DFT results

crystal	space group	functional	enthalpy of mixing ΔH$_{mix}$ from the I-4 end members Cd$_{5}$S$_{4}$Se and Zn$_{5}$S$_{4}$Se [meV per atom]
Zn$_{3}$Cd$_{2}$S$_{4}$Se	No. 1	HSE06 hybrid DFT	7.760